Computed values

At the PBEsol level, a Ni3Fe(100) slab in Pmmn, no. 59 (4.0 Å slab) shows a vacuum work function of 5.07 eV.

At the PBE level, a CdHgZnTe3(010) slab in Cm, no. 8 (4.6 Å slab) shows a calculated energy gap of 1.71 eV.

At the PBE+D3 level, a beta-NaFeO2-type magnesium silicon nitride(100) slab (5.3 Å slab) (remark: doubtful: it includes the strain energy of another functional's geometry) shows an E_surf of 2.22 J/m2.

At the PBE0@PBE level, neutral Al_i in caesium aluminate (CsAlO2) in Fd-3m, no. 227 (cell size N_atoms = 32) shows a calculated maximum gap around the Fermi energy of 2.403 eV, a calculated electronic gap between occupied and empty levels of 2.127 eV, a total spin magnetic moment of the cell of 1 μB and a largest single-site spin moment (m_max) of 0.133 μB.